Calculated properties

## vanadium disilicide (VSi₂) (space group P6₂22, No. 180), randomly distributed O interstitials, 12.2 defects per 100 lattice sites, initialized ferromagnetically
GGA-PBEsol results
remark: the interstitials may not be on their most stable site
Fermi-level DOS per atom: 0.45 states/(eV atom)

## rhodium (Rh) (space group Fm3̄m, No. 225), random substitution of rhodium by magnesium, 2.9 defects per 100 lattice sites
LDA on PBEsol geometries results
Fermi-level DOS per atom: 1.2 states/(eV atom)

## palladium monosilicide (PdSi) (space group Pnma, No. 62), freestanding (001) thin film (t = 0.61 nm), 8 atomic layers, Si termination top and bottom, bulk-truncated d_12(Si–Pd) = 0.73 Å
RPBE on rescaled r2SCAN geometries results
Fermi-level DOS per atom: 0.530 states/(eV atom)

## trimolybdenum silicide (Mo₃Si) (space group Pm3̄n, No. 223), randomly distributed N interstitials, 6.2 defects per 100 lattice sites
r2SCAN on PBEsol geometries results
Fermi-level DOS per atom: 0.48 states/(eV atom)

## Al₂La (space group Fd3̄m, No. 227), random distribution of aluminum vacancies, defect-to-lattice-site ratio 5.9:100, corresponding to 9% of the aluminum positions
r2SCAN on PBEsol geometries results
Fermi-level DOS per atom: 0.51 states/(eV atom)

## TaC (space group Fm-3m), free-standing 1.34 nm thick (100) film, 6 atomic layers
r²SCAN results
Fermi-level DOS per atom: 0.252 states/(eV atom)

## trinickel aluminide (Ni₃Al) (space group Pm3̄m, No. 221), random distribution of nickel vacancies, defect site fraction 12.0/100 overall, 16% on Ni sites, spin-polarized with FM initial guess
r2SCAN on PBEsol geometries results
remark: any ferromagnetism of this host is weak, and may not be real; a cell changed shape, which a film might not allow; this functional tends to overestimate metals' moments
Fermi-level DOS per atom: 0.67 states/(eV atom)

## NiAl (space group Pm-3m), randomly placed P atoms on Al sites, 2.8 per 100 lattice sites, or 6% of the Al sites
r2SCAN on PBEsol geometries results
Fermi-level DOS per atom: 0.37 states/(eV atom)

## tungsten carbide (WC) (space group P6̄m2, No. 187), random substitution of tungsten by copper, defect-to-lattice-site ratio 11.8:100, corresponding to 24% of the tungsten positions
r2SCAN on PBEsol geometries results
Fermi-level DOS per atom: 0.30 states/(eV atom)

## Ir (space group Fm-3m), randomly placed F atoms on Ir sites, 5.8 per 100 lattice sites
GGA-PBEsol results
remark: many defects may have changed form on relaxing
Fermi-level DOS per atom: 0.92 states/(eV atom)

## RhAl (space group Pm-3m), free-standing 0.43 nm thick (111) film, 5 atomic layers, both faces Al-terminated
r²SCAN results
Fermi-level DOS per atom: 0.413 states/(eV atom)

## Al₃Ir (space group P6₃/mmc, No. 194), freestanding (112̄0) thin film (t = 0.21 nm), thickness of 1 atomic plane
PBEsol + non-self-consistent spin-orbit coupling on rescaled r2SCAN geometries results
remark: partly reconstructed from the ideal cut
Fermi-level DOS per atom: 0.727 states/(eV atom)

## aluminum (Al) (space group Fm3̄m, No. 225), random substitution of aluminum by iridium, 12.0 defects per 100 lattice sites
r2SCAN on PBEsol geometries results
Fermi-level DOS per atom: 0.33 states/(eV atom)

## cobalt (Co) (space group Fm3̄m, No. 225), freestanding (111) thin film (t = 4 nm), thickness of 20 atomic planes
r2SCAN on rescaled PBEsol geometries results
remark: a lower magnetic state may have been missed
Fermi-level DOS per atom: 0.623 states/(eV atom)

## amorphous-phase Ru₄₈Si₁₂N₄₀, melted and then quenched
GGA-PBEsol results
remark: some light atoms bonded to each other; not fully relaxed; a learned potential made the glass
DOS(E_F): 0.56 states/(eV atom)

## IrSi (space group Pnma), free-standing 1.05 nm diameter [010] nanowire, 20 atoms per repeat, as Ir10Si10
PBEsol + non-self-consistent spin-orbit coupling on rescaled r2SCAN geometries results
remark: functionals differ widely on its moments; its moments gain little, and may vanish with more k-points
Fermi-level DOS per atom: 0.628 states/(eV atom)

## nickel monosilicide (NiSi) (space group Pnma, No. 62), freestanding (100) thin film (t = 1.28 nm), 20-atomic-layer slab, Si-terminated on both sides, unrelaxed spacing of 0.87 Å to the subsurface Ni layer, ordered H adlayer of 5.4 atoms/nm² on the top surface
RPBE on rescaled r2SCAN geometries results
Fermi-level DOS normalized per conductor atom: 0.296 states/(eV atom)

## RuAl (space group Pm-3m), randomly placed Al vacancies, 2.8 per 100 lattice sites, or 6% of the Al sites, begun with parallel moments
GGA-PBEsol results
remark: relaxed without spin
Fermi-level DOS per atom: 0.84 states/(eV atom)

## copper (Cu) (space group Fm3̄m, No. 225), random substitution of copper by iridium, 12.0 defects per 100 lattice sites
r2SCAN on PBEsol geometries results
Fermi-level DOS per atom: 0.39 states/(eV atom)

## amorphous-phase Co₃₅Ta₆₅, melt-quench amorphous model, starting magnetic order ferromagnetic
GGA-PBEsol results
remark: a learned potential made the glass
DOS(E_F): 0.96 states/(eV atom)

## ruthenium (Ru) (space group P6₃/mmc, No. 194), random substitution of ruthenium by zinc, 3.1 defects per 100 lattice sites
r2SCAN on PBEsol geometries results
Fermi-level DOS per atom: 0.80 states/(eV atom)

## W (space group Im-3m), free-standing 1.12 nm thick (110) film, 5 atomic layers, with 7 Cl atoms/nm² adsorbed in an ordered layer on the top face
PBEsol on rescaled r2SCAN geometries results
Fermi-level DOS normalized per conductor atom: 0.643 states/(eV atom)

## Pt (space group Fm-3m), free-standing 0.68 nm thick (111) film, 3 atomic layers, with 7.5 O atoms/nm² adsorbed in an ordered layer on the top face
GGA-PBEsol results
Fermi-level DOS normalized per conductor atom: 1.30 states/(eV atom)

## Ni2Al3 (space group P-3m1), randomly placed interstitial O atoms, 6.0 per 100 lattice sites, begun near sites of Ni, with those atoms pushed between the sites instead
LDA on PBEsol geometries results
remark: not fully relaxed
Fermi-level DOS per atom: 0.31 states/(eV atom)

## tantalum nitride (TaN) (space group Fm3̄m, No. 225), freestanding (100) thin film (t = 1.32 nm), thickness of 6 atomic planes
r²SCAN results
Fermi-level DOS per atom: 0.331 states/(eV atom)

## niobium phosphide (NbP) (space group I4₁md, No. 109), suspended 1.58 nm diameter [110]-oriented nanowire, 58 atoms per unit cell, composition Nb₂₉P₂₉
r²SCAN results
remark: partly reconstructed from the ideal cut; magnetic here, unlike the bulk, perhaps spuriously; functionals differ widely on its moments
Fermi-level DOS per atom: 0.347 states/(eV atom)

## Al3Sc (space group Pm-3m), randomly placed interstitial F atoms, 12.0 per 100 lattice sites
GGA-PBEsol results
remark: the interstitials may not be on their most stable site; not fully relaxed
Fermi-level DOS per atom: 0.37 states/(eV atom)

## Ta (space group Im-3m), randomly placed Rh atoms on Ta sites, 3.0 per 100 lattice sites
GGA-PBEsol results
Fermi-level DOS per atom: 1.1 states/(eV atom)

## OsAl (space group Pm3̄m, No. 221), freestanding (100) thin film (t = 3.15 nm), atomic layers: 21, termination: Al on both faces
PBEsol on rescaled r2SCAN geometries results
Fermi-level DOS per atom: 0.593 states/(eV atom)

## Pt2Si (space group I4/mmm), free-standing 1.09 nm diameter [100] nanowire, 24 atoms per repeat, as Pt16Si8
r²SCAN results
Fermi-level DOS per atom: 0.523 states/(eV atom)

## cobalt monosilicide (CoSi) (space group P2₁3, No. 198), random substitution of silicon by boron, defect site fraction 3.1/100 overall, 6% on Si sites, spin-polarized with FM initial guess
GGA-PBEsol results
Fermi-level DOS per atom: 0.45 states/(eV atom)

## niobium disilicide (NbSi₂) (space group P6₂22, No. 180), suspended 0.87 nm diameter [0001]-oriented nanowire, 27 atoms per unit cell, composition Nb₉Si₁₈
PBEsol on rescaled r2SCAN geometries results
remark: partly reconstructed from the ideal cut; functionals differ widely on its moments
Fermi-level DOS per atom: 0.547 states/(eV atom)